DFT results

- YCuP (11-20) (No. 187), 11.7 Å film: HISS (remark: doubtful: it includes the strain energy of another functional's geometry) surface energy 1.58 J/m²
- NiAs-type aluminium arsenide, Bi-on-Al substitution, doped with 6.25% bismuth: DFT-HSE06 density of states within about 0.4 eV of the Fermi level 0.165 states/eV per atom